PBEsol predicts that TaNb3C2N2 in P-6m2 (remark: without LO-TO splitting) has a maximum zone-center phonon frequency (no LO-TO splitting) of 740 cm^-1. BEEF-vdW predicts that Al at the Ge position (Al_Ge) (site 2 of 3) in Ge3Sb2SeTe5 in P1 (1/9 substitution) has a density of electronic states g(E) within roughly 0.4 eV on either side of the Fermi level of 0.288 states/eV per atom. vdW-DF-cx predicts that a neutral Ge-on-Ir antisite in Rh3IrGe4 in Pm (32-atom cell, from the pure elements) (remark: doubtful: it includes the strain energy of another functional's geometry) has an E_form of 0.96 eV. LDA gives Cs at the Rb position (Cs_Rb) in RbBaRhF6 in F-43m (1/4 substitution) a calculated widest gap in the density of states around EF of 1.983 eV and a calculated electronic gap between occupied and empty levels of 1.983 eV.